Calculated properties

Within MACE-MPA-0+D3(BJ) (machine-learned potential), a sheet of Ga2TeSe [Cm] (2 layers) is found to have a cleavage energy of 0.34 J/m2.
Within PBE+D3(BJ), a two-dimensional (2D) nanosheet of MoReSe₄ [Pmma] (2-layer) is found to have a cleavage energy of 0.62 J/m2.
A sheet of TiSSe [P63mc] (3 layers) was studied in PBE+D3(BJ), where its cleavage energy equals 0.49 J/m2.
Within r2SCAN+D3(BJ), a two-dimensional (2D) nanosheet of ordered SnS₀.₅SeTe₀.₅ [Pm] (2-layer) is found to have a cleavage energy of 0.30 J/m2.
A two-dimensional (2D) nanosheet of W₂MoS₃Se₃ [Cm] (layer number N = 1) was studied in vdW-DF2, where its cleavage energy equals 0.31 J/m2.
Within PET-OMat-S+D3(BJ) (machine-learned potential), a two-dimensional (2D) nanosheet of ordered WS₁.₅Se₀.₅ [P2/m] (layer number N = 1) is found to have a cleavage energy of 0.54 J/m2.
A sheet of HfSSe [P2/m] (3 layers) was studied in optB88-vdW, where its cleavage energy equals 0.42 J/m2.
Within r2SCAN+D3(BJ), a sheet of BiSb3Se3Te3 [Cm] (2 layers) is found to have a cleavage energy of 0.33 J/m2.
A two-dimensional (2D) nanosheet of ZrSn₃Se₈ [P3̄m1] (2-layer) was studied in r2SCAN+D3(BJ), where its cleavage energy equals 0.33 J/m2.
Within PET-MAD-S 1.6+D3(BJ) (machine-learned potential), a sheet of AgCuF4 [P21/c] (2 layers) is found to have a cleavage energy of 0.69 J/m2.
Within PET-OMat-S+D3(BJ) (machine-learned potential), a two-dimensional (2D) nanosheet of Sb₂Te₃ (antimony tritelluride) [Pnma] (2-layer) is found to have a cleavage energy of 0.53 J/m2.
A two-dimensional (2D) nanosheet of PbCdTe₂ [R3m] (2-layer) was studied in MACE-MPA-0+D3(BJ) (machine-learned potential), where its cleavage energy equals 0.36 J/m2.
Within MACE-MPA-0+D3(BJ) (machine-learned potential), a two-dimensional (2D) nanosheet of ordered BiSbS₁.₅Te₁.₅ [C2/m] (layer number N = 1) is found to have a cleavage energy of 0.39 J/m2.
Within r2SCAN+rVV10, a two-dimensional (2D) nanosheet of r-boron nitride (2-layer) is found to have a cleavage energy of 0.40 J/m2.
A two-dimensional (2D) nanosheet of BiSbSeTe₂ [C2/m] (2-layer) was studied in PBE+D3(BJ), where its cleavage energy equals 0.44 J/m2.
Within r2SCAN+rVV10, a sheet of PbZnO2 [P4mm] (1 layer) is found to have a cleavage energy of 0.35 J/m2.
A two-dimensional (2D) nanosheet of NbWSe₄ [Cm] (2-layer) was studied in PBE+D3(BJ), where its cleavage energy equals 0.66 J/m2.
A two-dimensional (2D) nanosheet of PbBr₂ (lead dibromide) [P3̄m1] (layer number N = 1) was studied in rev-vdW-DF2, where its cleavage energy equals 0.17 J/m2.
Within PET-OMat-S+D3(BJ) (machine-learned potential), a two-dimensional (2D) nanosheet of SnSSe [Cm] (2-layer) is found to have a cleavage energy of 0.35 J/m2.
Within rev-vdW-DF2, a two-dimensional (2D) nanosheet of graphite (carbon) [P6₃/mmc] (5-layer) (remark: doubtful: differences from other cells or methods may come from unequal k-meshes, smearings or other settings) is found to have a cleavage energy of 0.38 J/m2.
Within MACE-MPA-0+D3(BJ) (machine-learned potential), a two-dimensional (2D) nanosheet of Hf₃S₄Se₂ [Cm] (layer number N = 1) is found to have a cleavage energy of 0.42 J/m2.
Within LDA, a two-dimensional (2D) nanosheet of HfTaSe₄ [C2/m] (3-layer) is found to have a cleavage energy of 0.35 J/m2.
Within PBE+D3(BJ), a two-dimensional (2D) nanosheet of MoSSe [P3̄m1] (2-layer) is found to have a cleavage energy of 0.52 J/m2.
Within SevenNet-l3i5+D3(BJ) (machine-learned potential), a two-dimensional (2D) nanosheet of α-platinic oxide [P3̄m1] (5-layer) is found to have a cleavage energy of 0.71 J/m2.
A two-dimensional (2D) nanosheet of Hf₃S₅Se [R3] (3-layer) was studied in PBE+D3(BJ), where its cleavage energy equals 0.42 J/m2.
A two-dimensional (2D) nanosheet of CdI2-type stannic selenide (5-layer) was studied in PET-OMat-S+D3(BJ) (machine-learned potential), where its cleavage energy equals 0.40 J/m2.
A sheet of δ-GaSe [P63mc] (3 layers) was studied in rev-vdW-DF2, where its cleavage energy equals 0.26 J/m2.
A two-dimensional (2D) nanosheet of beta-gallium monosulfide (layer number N = 1) was studied in r2SCAN+D3(BJ), where its cleavage energy equals 0.27 J/m2.
A two-dimensional (2D) nanosheet of ordered InSe₀.₅S₀.₅ [P3m1] (layer number N = 1) was studied in PBE+D3(BJ), where its cleavage energy equals 0.30 J/m2.
Within r2SCAN+D3(BJ), a two-dimensional (2D) nanosheet of PtTe [R3̄m] (4-layer) is found to have a cleavage energy of 0.77 J/m2.
A two-dimensional (2D) nanosheet of LaTe₃ (lanthanum tritelluride) [Cmcm] (2-layer) was studied in LDA (remark: doubtful), where its cleavage energy equals 0.34 J/m2.
A two-dimensional (2D) nanosheet of BiSbTe₃ [P2₁/m] (2-layer) was studied in PBE+D3(BJ), where its cleavage energy equals 0.46 J/m2.